crystal  space group  system  theory  remark  result
gas-phase dissociation SnMe3Cl → SnMe3 + Cl  -  -  r2SCAN-D4//ωB97X-D3(BJ)  not checked against measurements  bond strength (BDE, 0 K) 4.22 eV
added Pb atom in a-Si3N4  -  q = 0, mean over supercells  PBEsol on r2SCAN geometries  not checked against measurements; a learned potential made the glass; the guest binds to a flaw of the glass in some cells; a lower path may be missing  ΔE‡ for 10 Å migration from the lowest-energy site 6.66 eV
gas-phase dissociative electron attachment e⁻ + Al(iPr)Cl → AlCl + iPr⁻  -  -  r2SCAN-D4//ωB97X-D3(BJ)  not checked against measurements  thermochemical threshold Eth(0 K) 1.56 eV
reaction MoCl4(g) + 3/2 Si2H6(g) → MoSi2(s) + SiCl4(g) + 9/2 H2(g)  -  -  RPBE//rev-vdW-DF2  this method missed its lab check, putting depositions too far uphill  electronic contribution to the reaction energy -3.64 eV; Gibbs free energy of reaction at 200 °C and 1 bar partial pressure of each gas -4.86 eV; Gibbs free energy of reaction at 300 °C and 1 bar partial pressure of each gas -5.08 eV; Gibbs free energy of reaction at 400 °C and 1 bar partial pressure of each gas -5.31 eV
Nb(CH3)2Cl* → Nb(CH3)Cl* + CH3* on Si-terminated NbSi2(10-12)  -  -  harmonic transition-state theory on RPBE//rev-vdW-DF2  the surface itself rearranges  log10 of the forward rate coefficient in s⁻¹ at 200 °C 8.9; log10 of the forward rate coefficient in s⁻¹ at 300 °C 9.6; log10 of the forward rate coefficient in s⁻¹ at 400 °C 10.1
O adsorbed on clean Al(111), coverage 10.9 nm⁻²  -  removal of one surface atom as Al(g), A = 0.83 nm² per surface cell  RPBE//r2SCAN+rVV10  not checked against measurements; an upper bound  removal energy at the easiest site found, with any ligands taken from the surface 4.66 eV
clean (110) facet of Mo  -  reaction Hf(NMe2)4 → C8H23HfN4* + H* (by C-H scission; Hf(NMe2)4 = tetrakis(dimethylamido)hafnium) at a full inhibitor layer of trimethoxy(propyl)silane (bound by Si(nPr)(OMe)3 → SiC5H13O2* + CH2O* + ½ H2; 2.0 per nm²), less one molecule per cell,, slab cell with a surface area of 1.54 nm²  r2SCAN+rVV10  not checked against measurements  ETS relative to the separated reactants -0.63 eV; activation energy from the adsorbed state 0.31 eV; ΔETS = ETS(with inhibitor) − ETS(without inhibitor), best site on each surface 2.61 eV; reaction energy from the separated reactants to the adsorbed products -1.75 eV
ZnGaInO4  P2/m, monoclinic  N interstitial, no cation disorder, lowest-energy geometry found on the diffusion pathway  DFT (PBEsol)  a rival form or path lies close; not checked against measurements  minimum eigenvalue of the elastic dipole tensor P(q = -1), electron chemical potential at the VBM (positive for a defect that expands the host) 2.6 eV; intermediate principal value of the elastic dipole tensor (positive = expansive) for charge state -1, Fermi level at the VBM 11.3 eV; highest principal component of the elastic dipole tensor, P_max (charge state -1, Fermi level at the valence band maximum, positive for expansion of the host) 20.5 eV
amorphous indium-gallium oxide (1:1 In:Ga)  -  Ga atom (bonded to 4 O; 2.82 Å from the defect) at interstitial H (charge -1; as a hydroxyl; nearest metals Ga at 2.5 Å, In at 2.7 Å, Ga at 2.8 Å, In at 3.1 Å and Ga at 3.3 Å)  HSE06 on r2SCAN geometries  such values missed their lab check; a learned potential made the glass; it may ionize in a larger cell; metals trap two of the electrons, and in HSE06 such forms are almost never as stable as charge +1; includes a lasting rearrangement of the glass  ⁷¹Ga C_Q -9.7 MHz
[NbO(H2PO4)(OH)2(H2O)2] in water  -  distorted octahedral, singlet, ligand bound by 1 phosphoryl O, protonated at phosphoryl O ×2; ligand, in any protonation state: phosphate  ωB97M-V/SMD//B3LYP-D4 with no outer waters  -  Nb IAO atomic charge 1.83 e; IAO fragment charge of the H2PO4 ligand -0.68 e; mean IAO partial charge on the OH ligands -0.39 e; mean net charge per inner-sphere water molecule in the intrinsic atomic orbital basis 0.14 e; IAO charge on the oxo ligand -0.66 e; charge of the most positive hydrogen atom in the intrinsic atomic orbital basis 0.448 e
SiCl3CH3(ads) → CH3(ads) + SiCl3(ads) on mixed-terminated (Ni/Si) NiSi(111)  -  -  RPBE//rev-vdW-DF2  not checked against measurements  ΔEr (each adsorbed species calculated separately) -0.93 eV
non-crystalline In–Ga–Zn oxide with [In]:[Ga]:[Zn] = 1:2:1  -  O atom (neighbours Ga at 1.82 Å (which has 4 O), In at 2.21 Å (4 O), In at 2.24 Å (6 O); 4.9 Å from the defect) at an O vacancy holding one H (charge 0; as H on metal; the missing O was bonded to 1 In and 2 Ga; nearest metals Ga at 1.9 Å, Ga at 1.9 Å, Zn at 3.0 Å, Ga at 3.1 Å and Ga at 3.2 Å)  r2SCAN meta-GGA  a learned potential made the glass; this form is never the stable one in HSE06  site-projected s spin magnetisation (PAW sphere) 0.007 electrons; p-projected spin density integrated over the atomic PAW sphere 0.047 electrons
Kr + W system (two neutral atoms in free space)  -  lowest state found, impact parameter b = 0, vs. Ecm  scalar-relativistic CCSD(T)  not checked against measurements; lacks spin-orbit coupling, which matters here  minimum approach distance at an energy of 1 eV 2.395 Å; minimum approach distance at an energy of 3 eV 2.066 Å; minimum approach distance at an energy of 10 eV 1.764 Å; minimum approach distance at an energy of 30 eV 1.491 Å; minimum approach distance at an energy of 100 eV 1.188 Å
antipolar Pbca phase of HfO2 with Fe substituted on 6.25% of the cation sites and 1.56% of the O sites vacant for charge compensation  -  unstressed, disorder represented by a single Hf30Fe2O63 quasirandom cell  r2SCAN+rVV10  not checked against measurements  relative energy with respect to the ferroelectric Pca2_1 phase -13.6 meV per formula unit
SiHN(CH3)2 dissociation into N(CH3)2 and SiH on the Si-terminated (011) surface of IrSi (lattice axes b < a < c)  -  -  rev-vdW-DF2  -  dTS(N-Si), breaking bond 2.64 Å; ν‡ (magnitude of the imaginary frequency, fixed slab) 142 cm-1; total net Bader charge of the adsorbed species in the TS geometry 0.25 e; zero-point energy contribution to the forward activation barrier -0.06 eV
layered hexagonal (held flat) GaN with Mg on 12.5% of the cation sites and Ti on 12.5% of the cation sites  -  stress-free, one quasi-random Ga36Mg6Ti6N48 cell  r2SCAN+rVV10  -  effective coordination number of N 3.9; average bond distance of N to its bonded neighbors 1.979 Å
the gas-phase dissociation PhCN → C7H4N (SMILES N#Cc1[c]cccc1) + H  -  parent molecule: benzonitrile  ωB97M-V//ωB97X-D3(BJ)  not checked against measurements  bond strength (BDE, 0 K) 4.88 eV
aqueous reaction Si(NH2)3-NHSi(OH)3 + HF + H3O⁺ (Si–N cleavage, silicon nitride cluster model)  -  explicit solvation by 3 extra waters, 1 molar etchant in preassociated form, associative channel  r2SCAN-D4/SMD//B3LYP-D4  this method missed its lab check; in ωB97M-V/SMD it lies below a neighboring minimum, so is no barrier from that side  Gibbs free energy change at 25 °C from the isolated reactants to the third transition state (transfer of hydrogen) -90.0 kJ/mol; free energy of the H-transfer transition state TS4 relative to the isolated reactants at 25 °C -106.5 kJ/mol; Gibbs energy of the seventh transition state relative to the separated reactants (H transfer, 25 °C) -147.7 kJ/mol
Ruddlesden-Popper Sr4Hf3O10  -  stress-free, space group P21/c, the ideal Ruddlesden-Popper cell's axes a ≤ b, single domain at 0 K and fixed strain  DFT (PBEsol)  not checked against measurements; the Ruddlesden-Popper cell can't hold tilts that may lower it  b-axis relative permittivity between −1 and +1 MV/cm 29.4; change in polarization along b on applying 1 MV/cm 2.51 μC/cm²; energy storage density at 1 MV/cm along b 1.26 J/cm³
the gas-phase dissociative electron attachment e⁻ + PH2(NEtMe) → PH2 + NEtMe⁻  -  -  r2SCAN-D4//ωB97X-D3(BJ)  not checked against measurements  thermochemical threshold Eth(0 K) 1.94 eV
AlB2-type TaB2  P6/mmm, hexagonal  r2SCAN lattice parameters and atomic positions  r2SCAN + SOC + Boltzmann transport with a constant mean free path  the same calculation in r2SCAN missed its lab check  initial slope dρ_H/dB of the ordinary Hall resistivity for B ∥ a at 295 K (negative if electron-like) -1.31 ×10⁻¹⁰ m³/C; low-field ordinary Hall coefficient RH at 295 K for B ∥ c -0.913 ×10⁻¹⁰ m³/C; directional mean of the ordinary Hall coefficient for ωcτ ≪ 1 at 295 K (RH < 0 for electrons) -1.18 ×10⁻¹⁰ m³/C
bare AlN(0001)-2×2 surface with Al adatoms  -  reaction GeH4(g) → GeH3* + H* (dissociative adsorption; GeH3 goes to the Al rest atom and H to the Al adatom) at an adatom and the nearest rest atom (bare Al and bare Al), lateral cell area of 1.00 nm²  transition-state theory on HSE06-D3(BJ)//r2SCAN+rVV10  r2SCAN+rVV10 missed its lab check on barriers; one fragment hasn't reached its own site  log10 of the rate coefficient in s⁻¹ for crossing the barrier out of the adsorbed state at 1100 °C 11.5; log10 of the rate coefficient in s⁻¹ for crossing the barrier out of the adsorbed state at 1350 °C 11.7; log10 of the rate coefficient in s⁻¹ for crossing the barrier out of the adsorbed state at 1600 °C 11.7
amorphous SiO2 with 4.1 OH per nm²  -  reaction [C2H3O2]* + WF6 → F* + [C2H3O2]WF5 at a full inhibitor layer of acetic acid (bound by AcOH + OH* → C2H3O2* + H2O; 3.4 per nm²), 1.45 nm² cell, gas at 10 Pa  transition-state theory on ωB97M-V//r2SCAN+rVV10  not checked against measurements; an unconfirmed saddle; one patch of a glass that a learned potential made; the slab has a lower form; with estimated vibrations  Arrhenius activation energy Ea with the adsorbed state as initial state, T = 400 °C 1.24 eV; common logarithm of the forward reaction rate coefficient (per second, from the adsorbed state) at 400 °C 1.4; log10(k_−1/s⁻¹) for the reverse step at 400 °C -1.5; log10 of the reactive sticking coefficient at 400 °C -12.0
non-crystalline In–Ga–Zn oxide with [In]:[Ga]:[Zn] = 1:3:2  -  Zn atom (bonded to 5 O at 2.05 to 2.14 Å), defect-free quenched configuration #3  r2SCAN meta-GGA  such values missed their lab check; a learned potential made the glass  ⁶⁷Zn quadrupolar coupling constant C_Q 18.0 MHz; η (EFG) 0.80
atomic Cl adsorbed on fluorinated anatase TiO2(001), with 4.7 terminal F per nm²  -  coverage 0.78 per nm²  ωB97M-V//r2SCAN+rVV10  not checked against measurements; distant slab atoms move, so it may depend on the cell's size; the real surface's reconstruction is left out  adsorption energy E_ads (negative = exothermic) -0.31 eV; adsorption energy E_ads, with ½ E(Cl2) as the adsorbate reference 0.94 eV
MgO  Fm-3m, cubic  C-on-O substitution, charge -1, spin 1/2, about D3d symmetry, nucleus: Mg with 5 O at 2.10 to 2.17 Å and 1 C at 2.11 Å, 2.11 Å from the atom with the most spin, mean of 6 alike  PBEsol on HSE06 geometries  -  ²⁵Mg quadrupolar coupling constant CQ -10.5 MHz; atomic spin population (Voronoi partitioning) 0.027 electrons
unsupported 5-cation-layer HfO2 (100) slab cleaved from the monoclinic P21/c phase  -  clean surface  r2SCAN+rVV10  not checked against measurements  mean d(M–O_2c) on the higher-E_vac face 1.97 Å; mean atoms-in-molecules (AIM) charge per O atom bonded to 2 cations at the face whose vacuum level lies higher -1.21 e; mean d(M–O_4c) on the higher-E_vac face 2.23 Å; mean atoms-in-molecules (AIM) charge per O atom bonded to 4 cations at the face whose vacuum level lies higher -1.38 e
β-Si3N4(0001) with 6.0 OH and 6.0 NH per nm², carrying the product of Ru(dmbd)(CO)3 → Ru(dmbd)(CO)2* + CO  -  reaction Ru(dmbd)(CO)2* + H2 → RuH(CO)2(dmbd·H)*, slab cell with a surface area of 1.50 nm²  rev-vdW-DF2//r2SCAN+rVV10  not checked against measurements; a lower path may exist; the saddle may be that of another motion; the slab has a lower form  activation energy from the adsorbed state 0.77 eV; ETS relative to the separated reactants 0.69 eV
clean Si-Co-Si trilayer-terminated CoSi2(111) with adsorbed NH2  -  adsorbed as the whole molecule, 0.91 per square nanometre  rev-vdW-DF2  not checked against measurements  adsorption energy E_ads (negative = exothermic) -3.58 eV
AlHF2 adsorbed on Al/Rh-terminated RhAl(110)  -  -  r2SCAN+rVV10//rev-vdW-DF2  the same calculation in rev-vdW-DF2 missed its lab check  E_ads (negative if bound) -3.03 eV; ΔEf (vs. Al(s), HF(g), H2(g)) -5.20 eV
clean (110) facet of W  -  reaction Hf(NMe2)4 → C8H23HfN4* + H* (by C-H scission; Hf(NMe2)4 = tetrakis(dimethylamido)hafnium) at a full inhibitor layer of hexanethiol (bound by HexSH → C6H13S* + ½ H2; 6.1 per nm²), in-plane cell area 1.48 nm², pressure of the gas 10 Pa  transition-state theory on optB88-vdW//r2SCAN+rVV10  not checked against measurements; from a constrained structure, not a true saddle; the inhibitors move aside, over an unknown barrier; with estimated vibrations  Arrhenius activation energy Ea with the adsorbed state as initial state, T = 250 °C 11.05 eV; common logarithm of the forward reaction rate coefficient (per second, from the adsorbed state) at 250 °C -98.0; log10 of the reactive sticking coefficient at 250 °C -112.6
gaseous InOI⁻  -  doublet, anion of: iodooxoindium  ωB97X-D3(BJ)  -  harmonic wavenumber of normal mode 1 of 3 in order of increasing frequency 81 cm-1; harmonic wavenumber of normal mode 2 of 3 in order of increasing frequency 144 cm-1; harmonic wavenumber of normal mode 3 of 3 in order of increasing frequency 539 cm-1